DFT results

Compound  Space group  Case  Functional  Remark  Formation energy [eV]
AlGa2N3  Pm, monoclinic  neutral N vacancy (site 3 of 6), 24-atom simulation cell, with respect to the elemental phases  HSE06  doubtful: it includes the strain energy of another functional's geometry  4.27
LaNi6Si4  P-6m2, hexagonal  neutral H interstitial defect, 33-atom simulation cell, with respect to the elemental phases  r²SCAN  -  0.56
LaN2Zr  R-3m, rhombohedral  neutral C interstitial defect, 28-atom simulation cell, with respect to the elemental phases  HSE06  doubtful: it includes the strain energy of another functional's geometry  3.27
N2Ti4Zn  Cmcm, orthorhombic  neutral Ti-on-Zn antisite defect, 42-atom simulation cell, with respect to the elemental phases  HSE06  doubtful: it includes the strain energy of another functional's geometry  2.11
Se8Ta3W  Cm, monoclinic  neutral Se vacancy (site 4 of 8), 36-atom simulation cell, with respect to the elemental phases  r²SCAN  doubtful: it includes the strain energy of another functional's geometry  2.30
B3GaN2P2  Cm, monoclinic  neutral B-on-Ga antisite defect (3-fold site), 32-atom simulation cell, with respect to the elemental phases  rVV10  -  -0.12
Hf2SnS4Se2  Cm  neutral Hf vacancy (site 1 of 2), 27-atom cell, from the pure elements  HSE06+D3(BJ)  doubtful: it includes the strain energy of another functional's geometry  8.72
Ba2YbReO6  Fm-3m  neutral Yb vacancy, 40-atom cell, from the pure elements  PBEsol  doubtful: the run may have ended in a false, metastable or unconverged electronic or spin state  4.73